{"compound": "H/Si(100)-(2×1) with one H at each end of every dimer", "system": "reaction Si-H* + ZrI4 → Si-ZrI3* + HI (ligand exchange on a hydrogen-ended surface), in-plane supercell area of 1.18 nm²", "method": "r²SCAN+rVV10", "remark": "its k-points omit Γ, so the gap may be too wide", "slab LUMO energy relative to vacuum after the reaction step (any gaseous product removed) [eV]": -3.99}
{"compound": "Ge(111) surface with each topmost Ge atom bonded to one H atom", "system": "etch step (*Ge)GeH(OH)2 + HF(g) → *GeH + GeHF(OH)2(g) (HF breaking the last Ge-Ge back bond), simulation cell of 1.25 nm²", "method": "r²SCAN+rVV10", "remark": "its k-points omit Γ, so the gap may be too wide", "lowest unoccupied energy level of the slab relative to vacuum after the reaction step and removal of any gaseous product [eV]": -3.20}